Computed values

Formula & Symmetry & Case & Method & Remark & Result \\
\hline
CsBiF6 & R-3 & +1.8% shear strain between [1-100] and [0001] & PBE & - & average nearest-neighbor distance 2.184 Å; minimum first-shell distance around Cs 3.185 Å; longest Cs bond length in the first coordination shell 3.448 Å \\
monoclinic Cu$_2$SnS$_3$ & - & +2% equibiaxial strain in (001), other strain components zero & PBEsol & - & average nearest-neighbor distance 2.330 Å; minimum first-shell distance around Cu 2.301 Å; longest Cu bond length in the first coordination shell 2.338 Å \\
Cd$_4$ZnSe$_5$ (cadmium zinc selenide) & I$\bar{4}$m2, No. 119 & uniaxial strain ∥ [001]: +1.6%, transverse dimensions constant & r²SCAN & - & average nearest-neighbor distance 2.616 Å; minimum first-shell distance around Zn 2.506 Å; longest Zn bond length in the first coordination shell 2.506 Å \\
GaAlNAs & Pmm2 & on the lattice of GaAlNP & PBE & - & average nearest-neighbor distance 2.073 Å; ⟨d⟩ from the As site to its 4 NNs 2.349 Å \\
RuAl intermetallic & P$\bar{6}$m2, No. 187 & same cell size and shape as CoAl & PBEsol & - & average nearest-neighbor distance 2.442 Å; ⟨d⟩ from the Ru site to its 12 NNs 2.573 Å \\
ZrMoSeSTe$_2$ & P3m1, No. 156 & same cell size and shape as WMoSeSTe$_2$ & rev-vdW-DF2 & - & average nearest-neighbor distance 2.633 Å; ⟨d⟩ from the Zr site to its 6 NNs 2.790 Å \\
NiAs-type AuSn & - & uniaxial strain ∥ [1$\bar{1}$00]: +2%, transverse dimensions constant & PBE & - & average nearest-neighbor distance 2.883 Å; minimum first-shell distance around Sn 2.936 Å; longest Sn bond length in the first coordination shell 2.941 Å \\
monoclinic MoTe$_2$ & - & +3% equibiaxial strain in (001), other strain components zero & PBE+D3(BJ) & - & average nearest-neighbor distance 2.743 Å; minimum first-shell distance around Te 2.704 Å; longest Te bond length in the first coordination shell 2.857 Å \\
Al$_4$As$_3$Sb & Amm2, No. 38 & - & PBEsol & doubtful & average nearest-neighbor distance 2.487 Å; length of lattice vector b 8.214 Å; c-axis length 11.60 Å \\
SnSi$_9$ (tin silicide) & I$\bar{4}$, No. 82 & same cell size and shape as GeSi$_9$ & r²SCAN & - & average nearest-neighbor distance 2.342 Å; ⟨d⟩ from the Sn site to its 4 NNs 2.535 Å \\
In$_3$GaSe$_4$ (indium gallium selenide) & P3m1, No. 156 & +2% equibiaxial strain in (0001), other strain components zero & PBE+D3(BJ) & - & average nearest-neighbor distance 2.632 Å; minimum first-shell distance around In 2.629 Å; longest In bond length in the first coordination shell 2.792 Å \\
InScF6 & P-3m1 & in the unit cell of YScF6 & PBE & - & average nearest-neighbor distance 2.182 Å; ⟨d⟩ from the In site to its 8 NNs 2.253 Å \\